Compound	Symmetry	Case	Theory	Remark	Result
rutile (100) TiO₂/GeO₂ SL	-	3 + 3 cation layers per period, relaxed at zero stress, P2/m, referred to the ideal rutile unit cell axes	DFT-LDA	not checked against measurements	unit-cell dimension a 4.483 Å; lattice parameter b 4.463 Å; lattice constant c 2.888 Å; volume per formula unit 28.89 Å³; max(abs(α − 90°), abs(β − 90°), abs(γ − 90°)) 0.1 degrees
CO adsorbed on α-cristobalite SiO₂(101) with 4.9 F per nm²	-	associative (non-dissociative) adsorption at 0.61 nm⁻²	r2SCAN+rVV10	-	adsorbate net charge from Bader analysis 0.01 e; vacuum level shift ΔE_vac due to adsorption -0.04 eV
indium gallium zinc oxide	R3m	substitutional tin impurity at the zinc site, modeled as ordered, q = +2 defects at 1E20/cm³, 300 K, single-mode relaxation-time approximation, no phonon scattering by electrons or holes	HSE06 (partly with r2SCAN force constants) + T-matrix and Boltzmann transport	the same calculation in r2SCAN missed its lab check on dopants that give free carriers; the defect's scattering is probably a little low; the real, disordered material conducts heat much less well	upper cutoff frequency for 50% of the cumulative phonon thermal conductivity 1.6 THz; mean free path below which phonons carry 50% of the heat 230 nm
Si(001)-(2×1)-H surface	-	reaction AsH3(g) + H* → AsH2* + H2(g) (exchange with a surface group; the two bonds swap partners) at a surface Si atom, 2.36 nm² surface cell	r2SCAN+rVV10	-	d(As–Si) at the TS (bond formed) 2.82 Å; d(H–H) at the TS (bond formed) 0.99 Å; TS bond length of the As–H bond that is cleaved 1.78 Å; TS bond length of the Si–H bond that is cleaved 1.79 Å; lower bound on the magnitude of the imaginary frequency at the transition state 1075 1/cm
(0001) face of wurtzite-structure ZnO after hydroxylation, carrying 5.6 OH bridges per nm²	-	C atom (in C2H6In; bonded to 3 H and In; one of 2 alike) of reacted InMe3 (split into C2H6In (on O) and CH3 (on Zn)), adsorbed at a surface density of 0.92 × 10¹⁴ per cm²	r2SCAN on r2SCAN+rVV10 geometries	the slab has an unscreened polarization field; other products may be lower	Bader charge on C in the ground state -0.38 e; q_Bader(C) with the core hole (hole charge included) -1.21 e; ΔN_Bader of the adsorbate (core-hole state minus ground state, overestimates charge transfer) 0.22; initial-state C 1s CLS range over like atoms (max − min) 0.08 eV
clean Cu(111)	-	reaction Hf(NMe2)4 → C8H23HfN4* + H* (by C-H scission; Hf(NMe2)4 = tetrakis(dimethylamido)hafnium) at a full inhibitor layer of thiophene (bound by thiophene → C4H3S* + ½ H2; 4.7 per nm²), cell footprint 1.48 nm², gas pressure set to 10 Pa	transition-state theory on r2SCAN+rVV10	not checked against measurements; an unconfirmed saddle; the inhibitors move aside, over an unknown barrier; with estimated vibrations	kB T² d ln k/dT for the reaction from the adsorbed state at 250 °C 1.87 eV; log10 of the pre-exponential factor for the reaction from the adsorbed state in s⁻¹ at 250 °C 9.9; log10 of the rate constant from the adsorbed state in s⁻¹ at 250 °C -8.1; log10 of the reactive sticking probability at 250 °C -22.4
clean Ir(111)	-	ordered monolayer of the thiol C18H38S (R-SH → RS* + ½ H2, R = octadecyl)	optB88-vdW on rev-vdW-DF2 geometries	this kind of calculation missed its lab check	surface coverage that minimizes the energy per molecule (out of 3.93, 4.49 and 5.24) 3.93 molecules/nm²
Rh(211): cyclo[C(CHCH₃)CHCHCHCH]* → cyclo[C(CHCH₂)CHCHCHCH]* + H*	-	-	optB88-vdW//rev-vdW-DF2	not checked against measurements	reaction energy with each species adsorbed separately -0.28 eV
o-hafnium oxide	Pca2₁	oxygen-site vacancy, 4-coordinate O site, mean O–Hf bond length 2.18 Å, spin-only moments 1 μB (charge +1) and 0 μB (charge 0), charge +1 in a higher-lying local minimum	HISS	such values missed their lab check	emission linewidth at 0 K for electron capture by the +1 charge state 0.49 eV; emission bandwidth at 0 K for hole capture by a center of charge 0 0.50 eV
gaseous CuCp(CNMe)⁺	-	doublet, cation of: (cyclopentadienyl)(methyl isocyanide)copper	ωB97X-D3(BJ)	-	net atomic charge of copper in the Hirshfeld scheme 0.47 e; charge on the Cp moiety from Hirshfeld population analysis 0.26 e; Hirshfeld charge on the methyl isocyanide ligand 0.27 e; Hirshfeld spin population ρ_spin(Cu) 0.21; integrated spin density on the cyclopentadienyl moiety (Hirshfeld partitioning) 0.77; Hirshfeld spin population on the methyl isocyanide ligand 0.02
isolated neutral Ge–Hf diatomic system	-	lowest electronic state found, head-on collision, vs. center-of-mass energy	scalar-relativistic r2SCAN	not checked against measurements; lacks spin-orbit coupling, which matters here	distance of closest approach at 1 eV 1.869 Å; distance of closest approach at 3 eV 1.786 Å; distance of closest approach at 10 eV 1.612 Å; distance of closest approach at 30 eV 1.387 Å; distance of closest approach at 100 eV 1.121 Å
tetragonal (P42/nmc) phase of ZrO₂ doped with Lu on 12.5% of cation sites, with 3.12% of the O sites vacant for charge compensation	-	unstressed, disorder represented by a single Zr₂₈Lu₄O₆₂ quasirandom cell	HSE06 hybrid DFT	the same calculation in r2SCAN+rVV10 missed its lab check	mean static relative permittivity at constant strain 33.9; minimum principal static dielectric constant (clamped, constant strain) 24.5; median principal value of the static relative permittivity tensor, constant strain 38.1; highest principal component of the static clamped-strain permittivity 39.0
reaction GaCl₂(OCH₂CF₃)(g) + e⁻ → GaCl(OCH₂CF₃)(g) + Cl⁻(g)	-	-	B2GP-PLYP-D3(BJ)//ωB97X-D3(BJ)	not checked against measurements	thermochemical threshold at 0 K 0.68 eV
solution-phase equilibrium [Mn(OH)(H₂O)₅]⁺ ⇄ [Mn(OH)₂(H₂O)₄] + H⁺ (solvent: water)	-	-	ωB97M-V/SMD//B3LYP-D4 with 12 explicit outer waters	this method missed its lab check; the method's mean absolute error on like measurements is 1.6 log units	pKa value at 25 °C 11.2; standard free energy of reaction (ΔG°_r, 25 °C) 64.0 kJ mol⁻¹
Si(001)–Si₄O₅N₂ interface	-	N atom (bonded to 3 Si at 1.69 to 1.78 Å; 0.6 Å into the Si from the interface) in a stack	r2SCAN ΔSCF on HSE06 geometries	atoms' shifts narrowly missed their lab check; one small model of the interface; includes this model's interface dipole	N 1s core-level shift with respect to the mean binding energy in the a-Si₄O₅N₂ interior -0.91 eV
CHCCC(a) → CHC(a) + C2(a) at the Al-terminated Al₃Ta(110) surface	-	-	harmonic transition-state theory on rev-vdW-DF2	this method missed its lab check on barriers	log10 of the forward rate constant in s⁻¹ at 200 °C -3.7; log10 of the forward rate constant in s⁻¹ at 300 °C -0.7; log10 of the forward rate constant in s⁻¹ at 400 °C 1.3; lg(k_rev/s⁻¹) at 300 °C, site-normalised, unit coverages 2.9
polar orthorhombic (Pca21) Hf0.5Zr0.5O2 with Gd on 3.12% of the cation sites, Sc on 3.12% of the cation sites and compensating vacancies on 1.56% of the O sites	-	stress-free, one quasi-random Hf15Zr15GdScO63 cell, uniform polarization reversal with the polar and spacer layers swapping roles	DFT (PBEsol)	not checked against measurements; the band's highest image may be no saddle; another path to the same state is lower	barrier height for polarization switching 96.6 meV per formula unit
zircon-type hafnium silicate	-	substitutional phosphorus impurity at the silicon site	r2SCAN with HSE06 band edges	a further charge may be stable; this method missed its lab check	highest thermodynamically stable charge state 1 e; lower limit of the stable charge states -1 e
isolated neutral Li–Be diatomic system	-	lowest state identified, spin-unrestricted SCF	scalar-relativistic ωB97M-V	unlike r2SCAN's	net number of unpaired electrons at 0.1 Å 1; net number of unpaired electrons at 0.25 Å 1; net number of unpaired electrons at 0.3 Å 1; net number of unpaired electrons at 0.35 Å 1; net number of unpaired electrons at 1.1 Å 1; net number of unpaired electrons at 1.2 Å 1
a Si vacancy near the interface of SiO2 on the polar faces of 4H-SiC	-	0.7 Å into the 4H-SiC from interface 1, the Si face, (0001), of 4H-SiC against SiO2, at a site bonded to 3 C + 1 O, Fermi level at the VBM of 4H-SiC, against Si	HISS	one site in one model; the defect moves or rebonds away from this site; includes a wider rearrangement of the stack; not checked against measurements	defect formation energy E_f for q = +2 3.57 eV; defect formation energy E_f for q = +1 4.95 eV; defect formation energy E_f for q = 0 7.64 eV
Al–Sc co-doped polar o-phase ZrO₂ (Pca2_1) with Al on 3.12% and Sc on 3.12% of cation sites, compensated by vacancies on 1.56% of O sites	-	unstressed, one Zr₃₀AlScO₆₃ special quasi-random structure, single-domain, long axis labelled 1, positive 3 along the polarization relative to the fluorite parent phase	DFT (PBEsol)	not checked against measurements	d33 -2.8 pm/V; d31 -3.5 pm/V; d32 -2.5 pm/V; d15 -6.3 pm/V; d24 13.0 pm/V; effective d33,f of a film clamped by its substrate, along c -4.54 pm/V
Mo(110) with a terrace Cl coverage of 3.6 nm⁻²	-	etch step *MoOCl2 + *Cl → MoOCl3(g) (the Mo is an adatom, and takes Cl from the terrace), 1.12 nm² surface cell	RPBE//r2SCAN+rVV10	not checked against measurements; a structure isn't fully relaxed; the open-shell product is less sure	E_des of the product from its lowest-energy adsorbed state found 3.03 eV
a single Ru adatom on one layer of pseudomorphic Cu on Ru(0001)	-	-	r2SCAN+rVV10	this method missed its lab check on metal adatoms; the added element's arrangement is assumed; one such structure, met by chance	E_ads (free-atom reference) after it has entered or rearranged the surface -5.298 eV
4H-silicon carbide	P6₃mc	cobalt in an interstitial position, spin magnetic moments of 2 and 1 μB in charge states +1 and 0, respectively, metastable in charge state +1	HISS	one charge is never the lowest (negative U); such barriers missed their lab check, and real ones can be far lower	classical thermal barrier for electron capture from the 1D configuration-coordinate model, starting charge state +1 1.04 eV; ΔEb for e⁻ capture (Marcus), initial charge state +1 0.76 eV; Eb (Marcus), hole capture, q = 0 1.07 eV